Computed values

| Formula | Space group | Theory | Calculated minimum direct band gap [eV] |
|---|---|---|---|
| HgSe2 | C2/m | HSE06 | 1.06 |
| Li₂FeCrO₄ | No. 166 | r2SCAN+U | 1.49 |